Within DFT (PBEsol), the polar o-phase of HfO<sub>2</sub> (Pca2₁) ((111) thin film, -2% biaxial misfit strain, collective polarization reversal with O²⁻ moving across the cation layers, via space group Pbcm) (remark: not checked against measurements) is found to have a switching barrier E<sub>b</sub> of 155.3 meV per formula unit and a switched charge density along c divided by two (P<sub>s</sub>) of 66.0 μC cm⁻².

the isolated neutral Cu–Nb diatomic system (lowest-energy electronic solution found, classical scattering integral over the repulsive part of the pair potential, energy as E<sub>CM</sub>) was studied in scalar-relativistic r²SCAN (remark: not checked against measurements), where its σ<sub>MT</sub>(E = 100 eV) equals 3.84 Å², its σ<sub>MT</sub>(E = 300 eV) equals 2.43 Å², its σ<sub>MT</sub>(E = 1000 eV) equals 1.38 Å² and its σ<sub>MT</sub>(E = 3000 eV) equals 0.742 Å².

Within HSE06 on r²SCAN geometries, an O atom (bonded to 2 Ga and 1 Zn at 1.81 to 2.12 Å) in a-In–Ga–Zn–O with cation ratio In:Ga:Zn = 1:1:2 (pristine structure from quench run 4) (remark: such values missed their lab check; a learned potential made the glass) is found to have a C_Q(¹⁷O) of -4.90 MHz.

H in an interstitial position in W (in the lowest-energy configuration along its migration path) was studied in DFT (PBEsol) (remark: this method missed its lab check), where its algebraically smallest eigenvalue of P<sub>ij</sub>, the elastic dipole tensor (positive if the crystal expands) equals 5.1 eV, its middle principal value of the elastic dipole tensor P<sub>ij</sub> (positive = expands the crystal) equals 5.5 eV and its P<sub>1</sub> (elastic dipole principal values ordered P<sub>1</sub> ≥ P<sub>2</sub> ≥ P<sub>3</sub>, positive for dilatation of the crystal) equals 5.5 eV.

Within harmonic transition-state theory on RPBE//rev-vdW-DF2, the dissociation step H<sub>2</sub>(a) → 2 H(a) over Mo(110) with an adlayer of 4.5 N(CH<sub>3</sub>)<sub>2</sub> per nm² (in-plane cell area 1.12 nm²) (remark: it may split as it lands; the layer rearranges into a higher form than its reference, and a lower one may exist; no saddle, as the path falls straight to the products) is found to have a log10 of the rate constant of the forward reaction in s⁻¹ at 200 °C of 7.9, a log10 of the rate constant of the forward reaction in s⁻¹ at 300 °C of 8.2 and a log10 of the rate constant of the forward reaction in s⁻¹ at 400 °C of 8.5.

The reaction [C6H6N]* + SiH2I2 → I* + [C6H6N]SiH2I* at a full inhibitor layer of aniline (bound by aniline → C6H6N* + ½ H2; 4.5 per nm²), less one molecule per cell, on bare TiN(100) slab (A = 1.78 nm² per cell) was studied in optB88-vdW//r²SCAN+rVV10 (remark: not checked against measurements), where its apparent barrier (transition state vs. separated reactants) equals 0.32 eV and its activation barrier from the adsorbed state equals 1.22 eV.

Within r²SCAN+rVV10, the reaction Ag* + Cl* + 2 PMe3(g) → Ag vacancy + AgCl(PMe3)2(g) at a top Ag atom (originally bonded to 4 Cl) on AgCl (100) (surface area of 1.81 nm² per cell) (remark: not checked against measurements; the whole slab distorted, so it may not be the real surface) is found to have an overall ΔE per removed atom of 0.21 eV.

An O atom (bonded to 3 Ga; 2.80 Å from the defect) at an O vacancy (charge +2; the missing O was bonded to 3 Ga; nearest metals Ga at 1.9 Å, Ga at 1.9 Å, Ga at 2.4 Å, Zn at 2.7 Å and Zn at 3.1 Å) in amorphous In-Ga-Zn oxide (In:Ga:Zn = 1:3:2) was studied in DFT (r2SCAN) (remark: such values missed their lab check; a learned potential made the glass), where its C_Q(¹⁷O) equals 4.31 MHz and its EFG tensor asymmetry equals 0.80.

Within DFT (r2SCAN), the hcp Ru(0001) / Ta-terminated CuAl2-type Ta2Si(110) junction (listed from the bottom up, matched at 13:4 surface cells, strained by up to 1.8%, each crystal's close-packed rows turned from the last one's by 15°) (remark: an idealized interface; a lower structure may exist) is found to have an interface interlayer spacing, Ru below, Ta<sub>2</sub>Si above of 0.74 angstrom, a shortest Ru-Si distance between the lower Ru and the upper Ta<sub>2</sub>Si of 2.33 angstrom and a shortest Ru-Ta distance between the lower Ru and the upper Ta<sub>2</sub>Si of 2.76 angstrom.

HO<sub>2</sub>⁻ binding to [Zn(HO<sub>2</sub>)(H<sub>2</sub>O)<sub>5</sub>]⁺ in water to give [Zn(HO<sub>2</sub>)<sub>2</sub>(H<sub>2</sub>O)<sub>3</sub>] with release of 2 H<sub>2</sub>O (ligand, in any protonation state: peroxide) was studied in ωB97M-V/SMD//B3LYP-D4 with no outer waters (remark: this method missed its lab check; the method's mean absolute error on like measurements is 8.1 log units), where its base-10 logarithm of the binding constant K at 25 °C equals 9.5 and its Δ<sub>r</sub>G° at 25 °C equals -54.0 kJ mol⁻¹.

Within scalar-relativistic ωB97M-V, the isolated neutral Ni–Sn diatomic system (lowest-energy state found, zero impact parameter, as a function of c.m. collision energy) (remark: not checked against measurements) is found to have a turning-point distance for a collision energy of 1 eV of 1.857 angstrom, a turning-point distance for a collision energy of 3 eV of 1.753 angstrom, a turning-point distance for a collision energy of 10 eV of 1.574 angstrom, a turning-point distance for a collision energy of 30 eV of 1.355 angstrom, a turning-point distance for a collision energy of 100 eV of 1.097 angstrom and a turning-point distance for a collision energy of 300 eV of 0.859 angstrom.

A Zn atom (bonded to 5 O; to 4 O without the defect; 2.14 Å from the defect) at interstitial H (charge -1; as a hydroxyl; nearest metals Zn at 2.2 Å, Zn at 2.4 Å, In at 2.6 Å, In at 2.6 Å and In at 2.7 Å) in amorphous In-Zn mixed oxide with a molar In-to-Zn ratio of 1:1 was studied in DFT (r2SCAN) (remark: such values missed their lab check; a learned potential made the glass; metals trap two of the electrons, and in HSE06 such forms are almost never as stable as charge +1; includes a lasting rearrangement of the glass), where its ⁶⁷Zn quadrupolar coupling constant C_Q equals 15.1 MHz and its EFG tensor asymmetry equals 0.37.